Simulation summary

## monoclinic zirconium oxide, Fᵢ–Ga(Zr) center, charge -1, spin 1/2, about C1 symmetry, nucleus: Zr with 8 O at 2.05 to 2.36 Å, 2.22 Å from the atom with the most spin
DD-PBE0 on HSE06 geometries results
remark: this charge is never the stable one; the isotropic part lacks core polarization
b(⁹¹Zr) (axial hf coupling, A∥ = a + 2b): 0.39 MHz